First-principles data

The (010) face of AgCdGaTe3 (Cc) was studied in r²SCAN+rVV10, where its surface energy equals 0.4 J/m2. The (010) face of Sr3Pd2P3 (Cmcm) was studied in r2SCAN, where its surface energy equals 0.7 J/m2.